Computed values

Calculations on WTaMoNi5 [Cm] with PET-OMat-S (machine-learned potential) yield a lowest optical-branch frequency at the BZ center (negative for an imaginary mode) of 70.64 cm^-1. With rigid-ion Morse (force field), we obtain for O3-LiCrO2 (-1.6% strain applied along the [0001] axis) (remark: not the ground state) a lowest optical-branch frequency at the BZ center (negative for an imaginary mode) of 283.3 cm^-1. Calculations on La3Cu2 [I4/mmm] with hybrid DFT (HSE06) yield a lowest optical-branch frequency at the BZ center (negative for an imaginary mode) of 51.98 cm^-1. With WC, we obtain for Li3AuCl4 [R3m] a lowest optical-branch frequency at the BZ center (negative for an imaginary mode) of -45.06 cm^-1. With PET-OMat-S (machine-learned potential), we obtain for FeCo9Pd2 [P3m1] a lowest optical-branch frequency at the BZ center (negative for an imaginary mode) of 35.10 cm^-1. Calculations on Pb2SnCdTe4 [R-3m] with SevenNet-0 (machine-learned potential) yield a lowest optical-branch frequency at the BZ center (negative for an imaginary mode) of 32.14 cm^-1. With DFT-PBEsol, we obtain for ScGaN2 [P3m1] (at 3 GPa) a lowest optical-branch frequency at the BZ center (negative for an imaginary mode) of 146.2 cm^-1, a ⟨ε∞⟩ of 6.565, a direction-averaged n(0) of 2.562 and a ne − no of -0.034. With hybrid DFT (HSE06), we obtain for C4H12Cl2CoN20 [P4nc] (at 8 GPa) a lowest optical-branch frequency at the BZ center (negative for an imaginary mode) of 71.73 cm^-1. Calculations on Rh2CoSi [I4/mmm] with DFT (LDA) yield a lowest optical-branch frequency at the BZ center (negative for an imaginary mode) of 108.7 cm^-1. With PET-MAD-S 1.6 (machine-learned potential), we obtain for Ga2AlSbSe3 [Cm] a lowest optical-branch frequency at the BZ center (negative for an imaginary mode) of 47.05 cm^-1. With PET-OMat-S (machine-learned potential), we obtain for PuPd3C [Pm-3m] a lowest optical-branch frequency at the BZ center (negative for an imaginary mode) of -72.00 cm^-1. With PET-OMat-S (machine-learned potential), we obtain for Hf4CrC2Te [P-6m2] a lowest optical-branch frequency at the BZ center (negative for an imaginary mode) of 50.66 cm^-1. Calculations on Cd7Al [Fm-3m] with PET-OMat-S (machine-learned potential) yield a lowest optical-branch frequency at the BZ center (negative for an imaginary mode) of 31.02 cm^-1. With DFT-PBEsol, we obtain for Rb2SnBr2I2 [I4/mmm] a lowest optical-branch frequency at the BZ center (negative for an imaginary mode) of 16.93 cm^-1. Calculations on HfZrGe2O8 [C2/m] with DFT-PBEsol yield a lowest optical-branch frequency at the BZ center (negative for an imaginary mode) of 70.92 cm^-1, a ⟨ε∞⟩ of 4.810 and a direction-averaged n(0) of 2.193. Calculations on Cu2TlBSe4 [Ama2] with PET-OMat-S (machine-learned potential) yield a lowest optical-branch frequency at the BZ center (negative for an imaginary mode) of 31.59 cm^-1. Calculations on CsBiS2 [R3m] with PET-MAD-S 1.6 (machine-learned potential) yield a lowest optical-branch frequency at the BZ center (negative for an imaginary mode) of 36.83 cm^-1. With rev-vdW-DF2, we obtain for PtMoSe4 [C2/m] a lowest optical-branch frequency at the BZ center (negative for an imaginary mode) of -59.78 cm^-1. Calculations on Ti3SiGe [Cmcm] with hybrid DFT (HSE06) yield a lowest optical-branch frequency at the BZ center (negative for an imaginary mode) of 76.07 cm^-1. With DFT-PBEsol, we obtain for Ti4NO [I41md] a lowest optical-branch frequency at the BZ center (negative for an imaginary mode) of 45.46 cm^-1. With EAM (force field), we obtain for Ta3Co5 [Cmmm] (remark: doubtful: it relaxed to a cell whose proportions differ from the given one's by over 8%) a lowest optical-branch frequency at the BZ center (negative for an imaginary mode) of 96.49 cm^-1. With MACE-MPA-0 (machine-learned potential), we obtain for RuCo2PdNi4 [Pmmm] a lowest optical-branch frequency at the BZ center (negative for an imaginary mode) of 117.9 cm^-1. Calculations on VMo3Au2 [P1] with PET-MAD-S 1.6 (machine-learned potential) yield a lowest optical-branch frequency at the BZ center (negative for an imaginary mode) of 43.17 cm^-1. Calculations on Hf2Fe2In [P4/mbm] with MACE-MPA-0 (machine-learned potential) yield a lowest optical-branch frequency at the BZ center (negative for an imaginary mode) of 69.50 cm^-1. With PET-OMat-S (machine-learned potential), we obtain for Y2Ir4InGe3 [P-4m2] a lowest optical-branch frequency at the BZ center (negative for an imaginary mode) of 39.53 cm^-1. With hybrid DFT (HSE06), we obtain for BaZn2Si [Cmcm] a lowest optical-branch frequency at the BZ center (negative for an imaginary mode) of 45.61 cm^-1. With DFT-PBEsol, we obtain for PtCu6Al7 [P2/m] a lowest optical-branch frequency at the BZ center (negative for an imaginary mode) of 76.82 cm^-1. With DFT-PBEsol, we obtain for NaAuI6 [P-1] a lowest optical-branch frequency at the BZ center (negative for an imaginary mode) of 21.63 cm^-1. Calculations on Mg3TeSe2 [Immm] with SevenNet-l3i5 (machine-learned potential) yield a lowest optical-branch frequency at the BZ center (negative for an imaginary mode) of 59.75 cm^-1. Calculations on CrTl [Fd-3m] with HISS yield a lowest optical-branch frequency at the BZ center (negative for an imaginary mode) of 79.22 cm^-1. With MACE-MPA-0 (machine-learned potential), we obtain for Ag2AuSbTe4 [I-42m] a lowest optical-branch frequency at the BZ center (negative for an imaginary mode) of 26.14 cm^-1. Calculations on TaTiMoPd [P4mm] with PET-OMat-S (machine-learned potential) yield a lowest optical-branch frequency at the BZ center (negative for an imaginary mode) of 105.7 cm^-1.